| Crystal | System | Functional | Remark | ¹⁷O quadrupole coupling constant (C_Q) [MHz] |
|---|---|---|---|---|
| amorphous In-Ga-Zn oxide (In:Ga:Zn = 3:2:1) | O atom (bonded to 3 In and 1 Ga; 3.33 Å from the defect) at an O vacancy holding one H (charge -1; as H on metal; the missing O was bonded to 2 In and 2 Ga; nearest metals In at 2.0 Å, In at 2.3 Å, Ga at 2.3 Å, Ga at 2.3 Å and In at 2.9 Å) | HSE06 on r2SCAN geometries | such values missed their lab check; a learned potential made the glass; it may ionize in a larger cell; metals trap two of the electrons, and in HSE06 such forms are almost never as stable as charge +1 | 1.39 |